Computed values

interstitial Ag in organosilicate glass (SiCOH) with a CH3/Si ratio of 2/3 (charge +1, mean over cells' lowest sites) was studied in r2SCAN (remark: the glass is a bond-switching model), where its q_Bader(Ag) equals 0.72 e and its N↑ − N↓ equals 0.0 μ_B.
Ag diffusion via vacancies in IrAl (space group No. 221) (on Al's site, paired with a vacancy of Al) was studied in r2SCAN, where its Bader charge on Ag at the saddle point equals 0.09 e, its magnetic moment of Ag at the transition state equals 0 μ_B, its transition-state relaxation volume equals 5.8 Å3 and its minimum Ag-Ir distance at the transition state equals 2.44 angstrom.
substitutional Ag on the Zr site in amorphous Ru50Zr50 (mean over sites) was studied in r2SCAN (remark: a learned potential made the glass), where its q_Bader(Ag) equals -0.43 e, its Ag Bader volume equals 19.0 Å3, its magnetic moment per Ag atom equals 0 μ_B and its nearest-neighbour distance from Ag equals 2.78 angstrom.
Within r2SCAN, amorphous Ni55W45 with one added Ag atom (relaxed from the largest voids, mean over sites) (remark: a learned potential made the glass) is found to have a Bader charge of Ag at the saddle point of the lowest-barrier hop of -0.36 e, a volume enclosed by the zero-flux surfaces around Ag at the lowest-barrier hop's saddle point of 15.5 Å3, a m_Ag at the transition state (TS) of the lowest-barrier hop of 0 μ_B and an Ag nearest-neighbor distance in the transition state of the easiest hop of 2.42 angstrom.